Computed values

## non-crystalline In-Ga oxide of metal composition In:Ga = 1:5, Ga atom (bonded to 5 O; 3.95 Å from the defect) at an O vacancy holding one H (charge -1; as H on metal; the missing O was bonded to 1 In and 2 Ga; nearest metals Ga at 1.3 Å, Ga at 2.0 Å, In at 2.2 Å, Ga at 3.5 Å and Ga at 3.6 Å)
DFT-r2SCAN results
remark: such values missed their lab check; a learned potential made the glass; metals trap two of the electrons, and in HSE06 such forms are almost never as stable as charge +1
gallium-71 quadrupolar coupling C_Q: 13.9 MHz
asymmetry parameter η of the electric field gradient tensor: 0.65

## non-crystalline Ga-Zn oxide of metal composition Ga:Zn = 5:1, Ga atom (bonded to 4 O at 1.81 to 1.86 Å) (the lower in coupling of 2 such), quenched structure 4, no defects
r2SCAN with semicore states results
remark: such values missed their lab check; a learned potential made the glass
gallium-71 quadrupolar coupling C_Q: -23.6 MHz